Computed values

Q: What does rev-vdW-DF2 give for a bilayer of α-In2Se3-type In2S3 (fourfold side down) on α-In2Se3-type In2S3 (fourfold side up) midway between AcBbA BcCaB and AcBbA CaAbC stacking (under -2% biaxial strain, stacking listed bottom to top, anions in uppercase) (remark: not checked against measurements; a layer's own planes slip at some shifts, so it may keep its form only by symmetry)?
A: The relative energy (AcBbA BcCaB stacking taken as zero) is 17.22 meV per unit cell and the van der Waals gap (distance between facing atomic planes) is 3.102 angstrom.